DFT results

Crystal  Space group  System  Method  Remark  Result
trigonal SrMgZn$_2$Ga$_2$  P$\bar{3}$m1, #164  -  GGA-PBEsol  -  electrical resistivity at 300 K 19.2 uOhm cm
trigonal SrCa$_2$Mg$_6$N$_6$  P$\bar{3}$1m, #162  -  DFT-LDA  doubtful: it includes the strain energy of another functional's geometry  ΔE$_{mix}$ vs. P$\bar{3}$m1 SrMg$_2$N$_2$ and P$\bar{3}$m1 CaMg$_2$N$_2$ 9.378 meV atom⁻¹
Ag2Al2SSe3  C2  +1.2% uniaxial strain along [100]  HSE  -  computed minimum vertical band gap 2.487 eV
trigonal PbHgS$_2$  P$\bar{3}$m1, #164  -  PET-OMAD-S (machine-learned potential)  without LO-TO splitting  highest optical phonon frequency at Γ 225 cm^-1